Computed values

According to MS1, Y6Ga2O (space group Fm-3m) has a volume of 24.0 A^3/atom.
According to DFT-PBEsol, AuCu2Zn (space group F222) has a volume of 13.3 A^3/atom.